| formula | space group | system | theory | result |
|---|---|---|---|---|
| FeRuPt4Ni4 | No. 99 | (110) biaxial strain, ε = +1.5% | HSE06 | density of states within about 0.2 eV of the Fermi level 0.408 states/eV per atom; spin polarisation near the Fermi level -6.46 %; largest spin moment on one atom 3.432 μB |
| V5Al | No. 12 | in the Cr5Al lattice | BEEF-vdW | density of states within about 0.2 eV of the Fermi level 1.351 states/eV per atom |
| FeAu5Ag2 | No. 139 | - | WC | density of states within about 0.2 eV of the Fermi level 0.671 states/eV per atom; spin polarisation near the Fermi level -58.84 %; largest spin moment on one atom 3.134 μB |
| MoRu2RhAl2 | P4mm | - | LDA | density of states within about 0.2 eV of the Fermi level 0.578 states/eV per atom |
| TaMoRh8 | No. 65 | (001) biaxial strain, ε = +2% | LDA | density of states within about 0.2 eV of the Fermi level 1.176 states/eV per atom |
| La2Ir3CuTl4 | No. 115 | - | HSE06 | density of states within about 0.2 eV of the Fermi level 0.360 states/eV per atom |
| Ge3C2 | No. 119 | under 6 GPa | GFN1-xTB (tight binding) | density of states within about 0.2 eV of the Fermi level 0.295 states/eV per atom |
| LaAgSbF | No. 129 | uniaxial [001] strain of -2% | MS-B86bl | density of states within about 0.2 eV of the Fermi level 0.032 states/eV per atom |